First-principles data

amorphous InGaZnO4 quenched at 270 K/ps, Ga atom (bonded to 4 O at 1.83 to 1.87 Å), defect-free quenched configuration #3; r2SCAN (remark: such values missed their lab check; a learned potential made the glass; the sign means little, as η is near 1); quadrupole coupling C_Q of ⁷¹Ga -15.5 MHz; field-gradient asymmetry η 0.95